Computed values

Within DD-r²SCAN, B on C's site next to O on C's site in 4H-SiC (P63mc) (in its lowest form at each charge) (remark: its two charges lie on unlike sites or axes; not checked against measurements) is found to have a (0/−) acceptor level above the valence band of 2.78 eV, a linear pressure coefficient of ε(0/-1) − E_VBM of 9 meV/GPa and a linear pressure coefficient of E_CBM − ε(0/-1) of -6 meV/GPa. A Hf atom (in C9H24HfN3; bonded to 3 N, and to Si of the surface) of the adsorbed product of the step Hf(NEtMe)4 → Hf(NEtMe)3* + NEtMe* on bare Si(100) in the p(2×2) buckled-dimer reconstruction (surface coverage 0.85 nm⁻²) was studied in r²SCAN+rVV10 (remark: the product may have lower forms), where its distance from Hf to its nearest bonded N neighbour equals 2.00 Å, its Hf-N bond length (max) equals 2.25 Å, its adsorbate–surface Hf–Si bond length equals 2.66 Å and its height h above the top non-H atom of the adsorbate-free slab equals 1.7 Å. wurtzite AlN with Sc on 41.7% of the cation sites ((0001) film at 0% biaxial strain, one quasi-random Al28Sc20N48 cell, single domain) was studied in r2SCAN (remark: not checked against measurements; functionals disagree widely), where its e33 equals 2.70 C/m2. Within HSE06 on r²SCAN geometries, an O atom (bonded to 2 In and 2 Zn at 1.98 to 2.25 Å) in amorphous In-Zn oxide (In:Zn = 1:3) (defect-free, quenched sample 1) (remark: such values missed their lab check; a learned potential made the glass) is found to have a ¹⁷O quadrupolar coupling constant C_Q of 1.76 MHz. a single Pt adatom on clean ZrN(100) (non-reacted adsorption configuration) was studied in r²SCAN+rVV10 (remark: this method missed its lab check), where its E_bind vs. free atom (> 0 if bound) equals 5.31 eV. An O atom (bonded to 2 In, 1 Ga and 1 Zn; 3.38 Å from the defect) at interstitial H (charge -1; as H on metal; nearest metals In at 1.7 Å, Ga at 2.6 Å, Zn at 2.7 Å, Ga at 2.8 Å and Zn at 3.1 Å) in amorphous mixed oxide of indium, gallium and zinc in the atomic proportions 2:1:3 was studied in r2SCAN (remark: such values missed their lab check; a learned potential made the glass; usually not the lowest form at this charge; includes a lasting rearrangement of the glass), where its ¹⁷O quadrupolar coupling constant C_Q equals 1.28 MHz and its quadrupolar asymmetry equals 0.84. Within rev-vdW-DF2//r²SCAN+rVV10, the reaction O-H* + Hf(NEtMe)4 → O-Hf(NEtMe)3* + HNEtMe (Hf(NEtMe)4 = tetrakis(ethylmethylamido)hafnium) at a full inhibitor layer of butylphosphonic acid (bound by BuPO3H2 + OH* → PC4H10O3* + H2O; 3.4 per nm²), less one molecule per cell, on amorphous SiO2 with 4.1×10¹⁴ OH/cm² (in-plane cell area 1.45 nm²) (remark: not checked against measurements; an unconfirmed saddle; one patch of a glass that a learned potential made; the slab has a lower form) is found to have an apparent activation energy relative to the separated reactants of -0.49 eV and a ΔE‡ (from the adsorbed state) of 0.90 eV. Within HSE06-D3//r²SCAN+rVV10, HBr on hydroxylated anatase TiO2(001) with 4.7 terminal OH per nm² (adsorbed as the whole molecule, 0.78 per square nanometre) (remark: not checked against measurements; the real surface's reconstruction is left out; at best metastable, as a reacted form is lower in r2SCAN+rVV10) is found to have an adsorption energy, negative when adsorption is favourable of -0.46 eV. Bi_4 cluster on the clean distorted cubic TaN(100) surface (lowest-energy isomer identified, without surface reaction) was studied in r²SCAN+rVV10 (remark: this method missed its lab check; the slab's magnetism may be an artefact; a soft, vacancy-free slab, unlike the real crystal), where its binding energy per atom relative to isolated adatoms (positive = bound) equals 0.39 eV, its energy required to detach a single atom from the cluster onto the bare surface as an isolated adatom equals 0.48 eV, its binding energy per atom relative to free atoms (positive = bound) equals 3.09 eV and its fragmentation energy into adsorbed clusters of 2 and 2 atoms equals 0.41 eV. Within PBEsol ΔSCF on r²SCAN+rVV10 geometries, a surface Si atom (bonded to 2 Ni and Si, and to 2 O of the adsorbate; 0.3 Å above the adsorbate-free surface's top heavy atom) beside reacted O3 (split into O (on Si) and 2 × O (on Ni and Si)) on clean NiSi(010) surface (indexed in Pnma with b as the shortest axis) (surface coverage 0.89 nm⁻²) (remark: its lab check passed, but had no case like this; the thin slab distorts; the surface is metastable, as it has a lower form; other products may be lower) is found to have a Si 2p3/2 core-level binding energy relative to E_F (calibrated against one experimental peak) of 100.74 eV and a Si 2p3/2 core-level shift with respect to the substrate line of 0.98 eV. Within PBE0-D3(BJ), the gas-phase reaction Sc(dmp)3 → Sc(dmp)2 + dmp (dmp: 3-dimethylaminopropyl) is found to have a reactant Sc-C distance to the leaving group of 2.275 Å, a reactant Sc-N distance to the leaving group of 2.678 Å, a Σ(Wiberg-Mayer bond orders) to the leaving ligand of 0.78, a net charge on the dissociating ligand in the undissociated reactant from Bader analysis of -0.67 e and an unrelaxed electronic dissociation energy of 392 kJ mol⁻¹. the reaction Zr(cyclo[CCHCHCHCH])(N(CH3)2)3* → Zr(N(CH3)2)3* + cyclo[CCHCHCHCH]* on Si-terminated ZrSi2(021) (axes c < a < b) was studied in rev-vdW-DF2 (remark: this method puts whole depositions too far uphill), where its reaction energy with each species adsorbed separately equals -0.06 eV.